DFT results

polar orthorhombic (Pca2_1) ZrO$_{2}$, Sn on 3.12% of cation sites, uncompensated O vacancies on 3.12% of O sites, zero pressure, one Zr$_{31}$SnO$_{62}$ SQS | r2SCAN+rVV10 (remark: not checked against measurements) | ⟨ε^S⟩, static relative permittivity 27.1 | average ion-clamped dielectric constant ε$_{∞}$ 5.45 | static dielectric constant along the long a axis at fixed strain 23.7 | ε$_{22}$(0), electronic plus ionic, at fixed strain 28.4 | static k value along the polar c axis at fixed strain 29.2
Ruddlesden-Popper Sr2ZrO4, (001) film at 0% biaxial strain, space group P42/ncm, the ideal Ruddlesden-Popper cell's axes a ≤ b, single domain at 0 K and fixed strain | LDA (remark: not checked against measurements) | directionally averaged static relative permittivity ε$_{r}$ 21.5 | out-of-plane static κ 14.6 | static k-value in the a direction 25.0 | b-axis static dielectric constant 25.0 | static permittivity ε$_{c}$ 14.6